Computed values

Compound  Symmetry  System  Method  Remark  Result
Fe4RhPt  F-43m, #216  neutral antisite rhodium on the platinum sublattice (RhPt), supercell of 24 atoms  vdW-DF-cx  -  electronic DOS in a window of about ±0.4 eV centered on the Fermi energy 1.236 states/eV per atom; spin polarization near E_F 25.56 %; net μ_spin per cell 41.94 μB; maximum local spin moment 2.306 μB
NaHg5S6  P1  close pair  DFT-HSE06  doubtful: it includes the strain energy of another functional's geometry  pair interaction energy E_int (negative values indicate attraction) -0.651 eV
NiCuSb2  P-3m1, #164  (11-20) facet, 4.0 Å thick  MACE-MPA-0 (machine-learned potential)  doubtful  specific surface energy 0.62 J m⁻²
Cd4HgZnSe6  P3m1, #156  silver substituting for cadmium (AgCd) (site 3 of 4), sublattice concentration 1/16  r2SCAN+rVV10  doubtful: the moment doesn't fit the electron count, so bands are partly filled on this k-mesh  net μ_spin per cell 0.556 μB; maximum local spin moment 0.076 μB
BaPtGa2  R-3m  (11-20) surface, 8.6 Å film  HISS+SOC  -  work function Φ 3.27 eV
HfTaVC2  R3m, #160  (11-20) facet, 9.3 Å thick  DFT-PBEsol  -  work function Φ 3.42 eV
Ga2Al3BAs6  Pm  neutral Al vacancy (site 2 of 3), 24-atom cell  DFT-r2SCAN  -  avg. 1NN radial relaxation around the defect (+ outward, − inward) -0.085 Å; largest displacement of a host atom 0.221 Å
AuAg5  P-62m, #189  (10-10) facet, 17.1 Å thick  DFT-r2SCAN  -  average nearest-neighbor distance ⟨d_NN⟩ 2.844 Å; extent of the slab's atomic coordinates along the surface normal 15.73 Å; minimum nearest-neighbour distance 2.793 Å
Ti8Si  I4/mmm, #139  (100) facet, 12.9 Å thick  DFT-r2SCAN  -  work function Φ 3.65 eV
Hf2TiTaN  P4/mmm  neutral Hf vacancy, 40-atom cell, from the pure elements  DFT-HSE06  doubtful: it includes the strain energy of another functional's geometry  defect formation enthalpy ΔH_f 4.89 eV
Ge2Sb4STe7  Pm, #6  atomically thin sheet, layer count 1  DFT-HSE06  doubtful  electron affinity χ 4.96 eV
YScAg4  Cmmm, #65  (100) facet, 5.1 Å thick  DFT-r2SCAN  -  electronic DOS in a window of about ±0.2 eV centered on the Fermi energy 0.893 states/eV per atom
MoSSe  R3m  sheet, 2 layers  HSE06+D3  -  effective mass of electrons 0.44 mₑ
beta-cristobalite silica  I-42d, #122  niobium substituting for silicon (NbSi), sublattice concentration 1/16  DFT-HSE06  -  cell length a 5.056 Å; c-axis length 7.444 Å; average distance from the dopant site to its 4 nearest neighbors 1.907 Å; ΔV/V (per-atom volumes) 3.185 %
LiSr2Fe2N3  C2/c, #15  indium substituting for iron (InFe), sublattice concentration 1/8  DFT-r2SCAN  -  net μ_spin per cell 3 μB; maximum local spin moment 2.831 μB
Fe2Al3Si  Fd-3m, #227  cobalt substituting for silicon (CoSi), sublattice concentration 1/4  r2SCAN+rVV10  doubtful  energy of substitution 1.07 eV
rhombohedral bismuth  R-3m, #166  lead on a lattice site (PbBi), sublattice concentration 1/32  HSEsol  doubtful  electronic DOS in a window of about ±0.4 eV centered on the Fermi energy 0.204 states/eV per atom
LiZrNiIn  F-43m, #216  neutral antisite nickel on the indium sublattice (NiIn), 32-atom simulation cell, with respect to the elemental phases  MACE-MPA-0 (machine-learned potential)  -  defect formation enthalpy ΔH_f 1.89 eV
GdIrIn  P31m, #157  rhodium substituting for iridium (RhIr) (next to 6 Gd and 3 In), sublattice concentration 1/9  PBEsol+DMFT  -  maximum long-time d-shell magnetic moment in the paramagnetic phase 0.030 μB; instantaneous d-shell moment (maximum over sites) 1.159 μB
LiAlSi2O6  C222  neutral Al interstitial, 40-atom cell, from the pure elements  DFT-r2SCAN  -  defect formation enthalpy ΔH_f 4.12 eV
Ca6GaAl  I4/mmm, #139  (100) facet, 10.5 Å thick  HISS  -  work function Φ 2.86 eV
Nb4V3C2N5  Imm2, #44  tantalum substituting for niobium (Ta(Nb)) (site 3 of 4), x_Ta = 12.5%  BEEF-vdW  doubtful  electronic DOS in a window of about ±0.4 eV centered on the Fermi energy 0.564 states/eV per atom; spin polarization near E_F 9.62 %; net μ_spin per cell 2.56 μB; maximum local spin moment 1.258 μB
AgBC4N4  P-43m  Cr substituting for Ag, 1 in 4  r2SCAN+rVV10  -  net μ_spin per cell 5 μB; maximum local spin moment 3.352 μB
Nb8Ir  Fmmm, #69  -  DFT-r2SCAN  -  electronic DOS in a window of about ±0.2 eV centered on the Fermi energy 0.842 states/eV per atom
copper sulfate (CuSO4)  P2_1/m, #11  atomically thin sheet, layer count 1  r2SCAN+D3(BJ)  not the ground state  average nearest-neighbor distance ⟨d_NN⟩ 1.565 Å; separation of the outermost nuclei along the surface normal 2.982 Å; cell length a 4.721 Å; lattice parameter b 6.712 Å
In4AlN2As3  P1, #1  neutral missing arsenic atom (VAs) (site 1 of 3), supercell of 30 atoms  DFT-HSE06  -  electronic DOS in a window of about ±0.4 eV centered on the Fermi energy 0.103 states/eV per atom
niobium oxide dibromide (NbOBr2)  C2, #5  atomically thin sheet, layer count 1  r2SCAN+D3(BJ)-ATM  -  electron affinity χ 4.82 eV
Ca3Ni4In4  -  (001) film, about 8 Å thick (on the ordered crystal's own axes), with Ga for the outermost In  DFT-PBEsol  -  work function Φ 4.19 eV
Ru2CoNiAl4  P4/mmm, #123  neutral missing cobalt atom (VCo), supercell of 32 atoms  DFT-HSE06  doubtful: the average over energy may be far from the value at the Fermi level itself, and can even change the other way  electronic DOS in a window of about ±0.4 eV centered on the Fermi energy 0.191 states/eV per atom
Nb2Ti3C5  C2/m, #12  -  DFT-PBEsol  -  electronic DOS in a window of about ±0.2 eV centered on the Fermi energy 0.286 states/eV per atom
Ta2NbWC4  P4mm, #99  -  DFT-PBEsol  -  V/N 10.8 Å³ per atom
PdSe6I2  P-1, #2  atomically thin sheet, 2-layer  r2SCAN+D3(BJ)-ATM  -  electron affinity χ 4.69 eV